Formula; Space group; Case; Theory; Remark; Result
O vacancy capturing one H in amorphous In-Sn-O (In:Sn = 1:1); -; Fermi level at the conduction-band minimum, relative to ½O2 and ½H2; DD-PBE0; "a learned potential made the glass; not checked against measurements"; site-to-site standard deviation of the formation energy in charge state +1 0.44 eV
SiC; F-43m; Cr on Si's site at the Si core of the Lomer edge dislocation, Burgers vector 1/2⟨110⟩, line along ⟨110⟩, glide plane (001), core structure: 5/7 ring, one defect per 12.3 Å of line; HSE06 on r²SCAN geometries; "not checked against measurements; the crystal between the cell's cores is strongly sheared"; "stable q (core site, E_F − E_V = E_g/2) 0.00 e; thermodynamically stable defect charge state in bulk, midgap Fermi level 0.00 e; (0/-1) transition level above the bulk valence band maximum for the defect at the dislocation core 1.53 eV; Fermi level above the bulk VBM at which the defect in the bulk changes between charge states +1 and 0 0.12 eV"
gaseous FeCpCl(CO)2; -; name: dicarbonylchloro(cyclopentadienyl)iron; binary-encounter-Bethe (BEB) theory on G0W0 levels//ωB97X-D3(BJ); not checked against measurements; "maximum total electron-impact ionization cross section 24.3 Å²; electron energy at the peak of the ionisation cross section 86 eV"
amorphous In-Zn oxide (In:Zn = 1:3); -; "Zn atom (with a share of the trapped electrons; neighbours O at 1.93, 1.95 and 2.08 Å; nearest metal Zn at 2.44 Å; 1.69 Å from the defect) at an O vacancy with one H 3.7 Å away (charge -1; as H on metal; the missing O was bonded to 4 Zn; the metals nearest to the vacant site are Zn at 1.3 Å, Zn at 1.7 Å, Zn at 1.7 Å, Zn at 2.8 Å and In at 3.3 Å)"; HSE06 ΔSCF on r²SCAN geometries; "not checked against measurements; a learned potential made the glass; it may ionize in a larger cell; metals trap two of the electrons, and in HSE06 such forms are almost never as stable as charge +1; includes a lasting rearrangement of the glass; without the cell's charged background, about 0.2 eV higher per unit of positive charge"; Zn 2p XPS binding energy shift vs. the mean over Zn atoms in the defect-free film -0.33 eV
Rh(CH2CHCHCH2)* → Rh(CH2CHCHCH)* + H* on Rh(100); -; -; rev-vdW-DF2; this method puts whole depositions too far uphill; ΔE of reaction with adsorbates at infinite separation -0.05 eV
α-GaN; -; iron–nitrogen complex (Fe_Ga–N_i), charge -1, spin 3/2, about Cs symmetry, nucleus: N with 3 Ga at 1.91 Å and 1 Fe at 2.10 Å, 2.1 Å from the atom with the most spin; HSE06 hybrid DFT; -; "smallest-magnitude principal value of the ¹⁴N hyperfine tensor 5.08 MHz; intermediate-magnitude principal value of the ¹⁴N hyperfine tensor 5.50 MHz; largest-magnitude principal component of the nitrogen-14 hyperfine interaction 7.81 MHz; core-polarization contribution to the ¹⁴N isotropic hyperfine coupling constant -0.75 MHz"
first intermediate in the aqueous cleavage of the Zr-O bond of Zr(OH)3-OZr(OH)3 (a cluster model of ZrO2) by oxalic acid; -; "3 further explicit waters, etchant at 1 mol/L, a path on which the metal first binds the new group; at this point: with the bond whole and a new group other than water on the metal"; B3LYP-D4/C-PCM; -; Zr–O_LG distance (LG: leaving group) 2.138 Å
cubic ZrC; No. 225; Si in solid solution, chemical potentials bounded by the elemental phases or spontaneous vacancy formation, competing compounds not considered; PBEsol on r²SCAN geometries; "the same calculation in r2SCAN missed its lab check; this route is in doubt"; "equilibrium activation energy Q for diffusion via Zr vacancies in the Zr-rich limit, measured from its lowest-energy site 12.45 eV; equilibrium activation energy for diffusion by the Zr vacancy mechanism, relative to its most stable site (C-rich limit) 9.55 eV"
(0001) face of beta-Si3N4 carrying 6.0 NH2 sites and 6.0 NH sites per nm²; -; band of the Si-N stretch of NH bonded to Hf and Si (one mode per cell) at the reacting site after the step N-H* + Hf(MeCp)2Me(OMe) → N-Hf(MeCp)2(OMe)* + CH4, simulation cell of 1.5 nm²; DFT (PBEsol); the product may have lower forms; average length of the stretching bonds 1.731 Å
antipolar Pbca HfO2 (011) slab in vacuum (8 cation layers); -; 6 adsorbed H2O per face per 72 Å² surface unit cell, indices based on a 10.0 × 5.2 × 5.0 Å unit cell; PBEsol on r²SCAN+rVV10 geometries; "not checked against measurements; some molecules are loosely bound and turn easily; sensitive to the arrangement of H"; size of the vacuum-level shift from one face to the other 0.00 eV
clean Pt(111); -; "surface Pt atom (bonded to 9 Pt, and to C of the adsorbate; 0.2 Å above the adsorbate-free surface's top heavy atom) beside the adsorbed product of the step GaMe3 → GaMe2* + Me*, θ = 0.94 nm⁻²"; r²SCAN ΔSCF on r²SCAN+rVV10 geometries; "its lab check passed, but had no case like this; the program warned about the relaxation's electronic state; the product may have lower forms"; "Pt 4f7/2 binding energy (referenced to the Fermi level, calibrated to one measured line) 71.53 eV; ΔBE(Pt 4f7/2) vs. the substrate peak 0.47 eV; Pt 4f7/2 XPS shift due to initial-state effects, measured from the substrate's own peak -0.01 eV; core-hole screening contribution to the Pt 4f7/2 BE shift relative to the substrate signal 0.48 eV"
rutile (TiO2); -; chromium substituting for titanium (CrTi), net spin moment: 1 μB for charge +1, 2 μB for charge 0; HISS; "depends on the cell's size; such barriers missed their lab check, and real ones can be far lower"; "classical thermal barrier for electron capture from the 1D configuration-coordinate model, starting charge state +1 0.99 eV; non-radiative electron-capture barrier by Marcus theory, starting from charge state +1 1.05 eV"
α-cristobalite SiO2(101) with 4.9 single silanols per nm²; -; "reaction Ga-O-H* + Ti(OMe)4 → Ga-O-Ti(OMe)3* + MeOH (next cycle's ligand exchange; following O-H* + GaMe3 → O-GaMe2* + CH4 and then O-GaMe2* + H2O → O-GaMe(OH)* + CH4 and then O-GaMe(OH)* + H2O → O-Ga(OH)2* + CH4; the grafted Ga is bonded to one O and one OH of the surface), 1.63 nm² cell"; rev-vdW-DF2//r²SCAN+rVV10; "r2SCAN+rVV10 missed its lab check on barriers; the reference surface relaxed to a lower form; the starting fragment isn't quite the equation's"; "energy of the activated complex with the isolated reactants taken as zero -0.95 eV; reverse barrier from the adsorbed products 0.19 eV"
Ni2Al3; P-3m1; Cl trapped at a vacancy of Ni, Cl next to 4 Al; r2SCAN meta-GGA; -; "Cl LVM energy (lowest of 3 modes, fixed host) 17 meV; energy quantum of the second-highest of the three localised chlorine vibrations with the host held fixed 17 meV; highest of the three localised-mode energies of chlorine (frozen host) 44 meV"
amorphous In-Ga-Zn oxide (In:Ga:Zn = 2:1:1); -; O atom (bonded to 2 In and 1 Ga at 1.89 to 2.12 Å), defect-free, quenched sample 8; HSE06 on r²SCAN geometries; "such values missed their lab check; a learned potential made the glass"; oxygen-17 quadrupolar coupling C_Q 5.16 MHz
the reaction Al(N(CH3)2)3* → Al(N(CH3)2)2* + N(CH3)2* on Al/Ni-terminated NiAl(110) precovered with 12.2 Al per nm²; -; 1.64 nm² cell; r²SCAN+rVV10//rev-vdW-DF2; the same calculation in rev-vdW-DF2 missed its lab check on clean surfaces' barriers; "intrinsic activation energy of the surface step, from the adsorbed reactant 0.69 eV; E_TS relative to the gas-phase reactant -2.01 eV; change in transition-state energy from the clean surface, with both energies relative to the gas 0.00 eV"
attack of two HF molecules in water that cleaves the Si–O bond of Si(OH)F2-OSi(OH)3 (a molecular model of SiO2); -; explicit solvation by 3 extra waters, 1 molar etchant in preassociated form, associative channel; B3LYP-D4/C-PCM; this method missed its lab check; G(top) − G(bottom) at 25 °C for the two points that set the ωB97M-V barrier 24.9 kJ mol⁻¹
amorphous In-Zn oxide (In:Zn = 5:1); -; In atom (bonded to 5 O at 2.06 to 2.25 Å), defect-free, quenched sample 7; r2SCAN meta-GGA; "such values missed their lab check, which had only other elements; a learned potential made the glass"; "¹¹⁵In nuclear quadrupole coupling constant (C_Q) -248 MHz; EFG asymmetry parameter η 0.89"
amorphous GeSe network; -; reaction Ge-Ge + H2O → Ge-OH + H-Ge of one molecule with one Ge-Ge bond, for a typical Ge–Ge bond of 2.5 Å, with 2 Se and 2 Ge neighbors on the attacked atom and 2 Se and 2 Ge on the leaving atom, whose other bonds make angles of 92°, 99° and 144° with this bond; r²SCAN+rVV10; "not checked against measurements; a learned potential made the glass"; encounter complex energy relative to the infinitely separated molecule and glass -0.54 eV
gas-phase reaction Ru(C2H5)Cp(CO)2 + Si(OH)3(Si(OH)3) → Ru(Si(OH)3)Cp(CO)2 + Si(OH)3(CH2CH3); -; "second reactant: a molecular model of an oxygen vacancy, which is an Si-Si bond; surface modeled: silica"; ωB97X-D3(BJ); -; "Δ‡S at 298 K and 1 bar (singlet PES, referenced to separated reactants) -227.2 J/(mol K); ΔZPE‡ (singlet, relative to separated reactants) 4.3 kJ mol⁻¹"
monoclinic ordered In0.125Al0.875N; No. 8; lithium substituting for aluminum (LiAl), ordered alloy, Wyckoff position 2a, coordinated by 4 N at an average distance of 1.91 Å; HSE06 hybrid DFT; "a lower state may be missing; a charge may not be stable; a further charge may be stable"; upper limit of the stable charge-state range 4 e
oxidation by H2O2(aq) combined with F⁻ of the silicon-germanium bond in the Si(GeH3)2(OH)-GeH3 cluster used to model SiGe; -; 3 additional explicit water molecules, 1 M preassociated etchant, stepwise oxidation; r²SCAN-D4/SMD//B3LYP-D4; this method missed its lab check; "Gibbs energy change ΔG for forming the prereaction complex from the separated reactants at 25 °C 2.5 kJ mol⁻¹; activation free energy ΔG‡ from the isolated reactants to TS1 at 25 °C (H transfer with formation of the Si-O bond) 53.4 kJ mol⁻¹; Gibbs energy of the addition intermediate at 25 °C measured from the isolated reactants 43.5 kJ mol⁻¹; ΔG(TS2) vs. separated reactants (Ge–O forming, Si–Ge and O–O breaking, H transfer, 25 °C) 36.7 kJ mol⁻¹; relative free energy of the product complex (PC) at 25 °C, with the sum of the isolated reactants set to zero -424.3 kJ mol⁻¹"
hexagonal La2O3; -; germanium–germanium complex (GeLa–GeLa), charge +1, spin 1/2, about C1 symmetry, nucleus: La with 7 O at 2.34 to 2.76 Å, 3.44 Å from the atom with the most spin, mean of 2 alike; HSE06 hybrid DFT; "this charge is never the stable one; the isotropic part lacks core polarization"; "A_iso(¹³⁹La) 16.7 MHz; axial component T of the ¹³⁹La A-tensor (A∥ = a_iso + 2T) 1.94 MHz"
otherwise unpassivated Ge(001)-(2×1); -; "reaction SiHCl2* → SiCl2* + H* (decomposition of an adsorbed fragment; the group's H moves to a surface Ge atom that is two bonds from its site, and its Si atom bonds to a surface Ge atom that is two bonds from its site) at the two atoms of one dimer (Ge-SiHCl2 and Ge-H), surface supercell of 2.56 nm²"; r²SCAN+rVV10; a state with two lone dangling bonds may have a lower, spin-polarized form; "r(H-Ge), bond formed, in the product geometry 1.54 Å; r(Si-Ge), bond formed, in the product geometry 2.46 Å"